PET-OMAD-S+D3(BJ) (machine-learned potential) run on HfSnSSe3 in P3m1, under biaxial strain of +1.5% in the (0001) plane finished: strain-induced change in total energy = 3.960 meV/atom, avg. in-plane stress (+ = tension) = 1.824 GPa
PBE+D4 run on Al4TeSe2S in P3m1 finished: atomic volume = 25.1 Å3/atom
r²SCAN run on Si5C3 in Pm, +2% [100] uniaxial strain, lateral dimensions fixed finished: electronic density of states near the Fermi level (within about 0.2 eV) = 0.127 states/eV per atom, strain-induced change in total energy = 5.384 meV/atom, σ_uniaxial (tensile > 0) = 6.622 GPa
GGA-PBE run on MgMn2S4 in Fd-3m finished: magnetization M = 0.58 Bohr magnetons per atom